Computed values

Crystal & System & Method & Remark & Thermodynamic transition level ε(-1/-2) relative to the 4H-SiC valence band maximum [eV] \\
\hline
V_Si near the SiO$_2$/4H-SiC(1$\bar{1}$00) interface & 2.1 Å into the 4H-SiC from interface 2, at a site bonded to 4 C & HISS & one site in one model; a metastable level in HSE06; the same calculation in HSE06 missed its lab check & 3.08 \\